First-principles data

When substitutional Gd on the vanadium site (Gd_V) (9-fold site) in β-V2O5 (1 in 8) is calculated with BEEF-vdW (remark: doubtful: it includes the strain energy of another functional's geometry), the substitution energy is -0.35 eV.
When substitutional Sb on the Zn site (Sb_Zn) in Bi2ZnBa2 [C2/c, #15] (1 in 6) is calculated with PBEsol, the substitution energy is 1.35 eV.
When substitutional W on the Ta site (W_Ta) in Ru6NbTa2Ti3 [P-3m1, #164] (1 in 8) is calculated with LDA (remark: doubtful: it includes the strain energy of another functional's geometry), the substitution energy is 1.39 eV.
We ran r²SCAN on substitutional Co on the Mn site (Co_Mn) in MnRb2F5 [P4/mmm, #123] (1 in 4) (remark: doubtful: the run may have ended in a false, metastable or unconverged electronic or spin state) and found that its substitution energy is 2.94 eV.
When substitutional Rh on the Co site (Rh_Co) in CoCaSi [P4/nmm, #129] (1 in 8) is calculated with HSE06, the substitution energy is -1.65 eV.
We ran PET-OMat-S (machine-learned potential) on substitutional Sb on the Pb site (Sb_Pb) (site 3 of 4) in ordered PbSe0.25Te0.75 [Pm, #6] (1 in 16) and found that its substitution energy is 1.00 eV.
We ran r2SCAN+D3(BJ)-ATM on B substituting for C (next to 1 Si and 3 W) in NbWSi2C4 [P3m1] (1 in 16) and found that its substitution energy is 0.63 eV.
We ran r²SCAN on substitutional Co on the Ni site (Co_Ni) (next to 4 Fe, 4 Mn and 4 Ni) in Ni3Fe3Mn2 [P4mm, #99] (1 in 12) (remark: doubtful) and found that its substitution energy is 0.23 eV.
We ran rev-vdW-DF2 on Br substituting for Se (site 1 of 4) in 4H-NbSe2 [P-6m2] (1 in 24) and found that its substitution energy is -0.64 eV.
We ran r²SCAN on substitutional Ca on the Ba site (Ca_Ba) (site 2 of 2) in Nb2ScBa3O9 [P-3m1, #164] (1 in 6) (remark: doubtful: it includes the strain energy of another functional's geometry) and found that its substitution energy is 0.75 eV.
We ran HSE06 on substitutional Bi on the Si site (Bi_Si) (4-fold site) in SnSi3CGe3 [Amm2, #38] (1 in 12) (remark: doubtful: it includes the strain energy of another functional's geometry) and found that its substitution energy is -0.36 eV.
When substitutional Se on the As site (Se_As) (site 2 of 3) in ordered AlP0.25As0.75 [P3m1, #156] (1 in 12) is calculated with PBEsol, the substitution energy is 0.45 eV.